Within r2SCAN+rVV10, a full inhibitor layer of 3-hexyne (bound by hexyne + H* → C6H11*) on amorphous MoO$_3$ with 4.1 OH/nm² (model of the native oxide on Mo) (A = 1.46 nm², θ = 2.7 molecules nm⁻²) (remark: one patch of a glass that a learned potential made) is found to have a largest pinhole diameter after desorption of the least strongly bound molecule of 3.8 Å, a van der Waals surface coverage of 0.85, a maximum opening diameter of 2.0 Å and a mean height of the topmost atoms of the molecules above the surface of 3.5 Å.